| crystal | space group | case | functional | result |
|---|---|---|---|---|
| Pd3Co2 intermetallic | Cmmm, #65 | spiral magnetic structure, 120° turn angle | DFT-LDA | net magnetization 0.00 μ_B/atom |
| molybdenum gallium carbide Mo2Ga2C | P63/mmc, #194 | - | SevenNet-l3i5 (machine-learned potential) | V/N 14.8 Å^3/atom |